Calculated properties

formula & space group & system & functional & remark & result \\
\hline
single Se atom on a pristine freestanding 1H-WSe$_{2}$ monolayer & - & - & HSE06-D3(BJ) on r²SCAN+rVV10 geometries & r2SCAN+rVV10 missed the one such barrier measured; bonds of the sheet break open; new bonds form within the sheet; the top is a crossing of two spin states, not a saddle; changing places with one of the sheet's atoms may be far easier; partly strain, at r2SCAN+rVV10's lattice constant & energy relative to the free atom (at the transition state for passing through) 3.65 eV \\
tetragonal (P42/nmc) HfO$_{2}$ co-doped with 6.25 at.% La and 6.25 at.% Nb (cation basis) & - & clamped to the polar phase's (001) plane at 0% biaxial strain, in its own lowest orientation, one quasi-random Hf28La2Nb2O64 cell & DFT-LDA & the same calculation in r2SCAN+rVV10 missed its lab check; the tetragonal cell is distorted, and is tetragonal only on average & energy relative to the polar Pca21 film 38.6 meV per formula unit \\
tetragonal (P42/nmc) HfO$_{2}$ co-doped with 3.12 at.% Y and 3.12 at.% V (cation basis) & - & stress-free, one quasi-random Hf30YVO64 cell & r2SCAN meta-GGA & not checked against measurements; the tetragonal cell is distorted, and is tetragonal only on average; the cell is held, and may deform if free & mean optical permittivity 4.74 \\
fluorinated α-Al2O3(0001), with 15.3 bridging F per nm², then modified (O replaced by 2 F: 0.7 per nm²) & - & recoil ejection of AlF from the surface, kick along the outward normal to the group AlF as a whole, which has 3 Al-F bonds to the surface and whose Al lies 1.63 Å below the highest atom, 1.37 nm² cell at 0 K & r²SCAN molecular dynamics & not checked against measurements; the threshold for a recoil of one of its atoms alone could be quite different & threshold recoil energy (at which the Al leaves as AlF2) 17.5 eV \\
polar Pca2₁ HfO$_{2}$ with cation-site fractions of 9.38% La and 9.38% V & - & stress-free, one quasi-random Hf26La3V3O64 cell, uniform polarization reversal with the polar and spacer layers swapping roles & GGA-PBEsol & not checked against measurements; the polar phase is strongly distorted & switching barrier 44.0 meV per formula unit; energy of the reversed state relative to the start, with the dopants left in place 12.7 meV per formula unit; spontaneous polarization (half the charge switched along c) 42.3 μC/cm² \\
molybdenite (MoS$_{2}$) & P6$_{3}$/mmc, #194 & vacancy–chlorine complex (V$_\text{Mo}$–Cl$_\text{S}$), 2H polytype, at the measured lattice, charge -3, atom: S with 2 Mo at 2.35 to 2.36 Å, 2.5 Å from the defect & PBEsol ΔSCF on r²SCAN geometries & such values missed their lab check, which had only other elements & core-level S 2p binding-energy shift (relative to the perfect crystal) -2.30 eV \\
adsorbate-free Ir(111) & - & band of the rock of CH2 bonded to C and Zn (mixed with the rock of CH3 bonded to C; one mode per cell) at the reacting site before the step ZnEt* → Zn* + Et* (earlier: ZnEt2 dissociates at its bond to Et), 1.0 nm² cell & r²SCAN+rVV10 & noisy force constants & share of the named motion in the band 73 % \\
titanium aluminum nitride (TiAlN$_{2}$) & I4$_{1}$/amd, #141 & indium-for-aluminum substitution (In$_\text{Al}$), an ordered alloy & r2SCAN meta-GGA & - & Bader charge of In 1.72 e; magnetic moment of In 0 μB; relaxation volume 9.1 Å³; shortest In-N distance 2.12 Å \\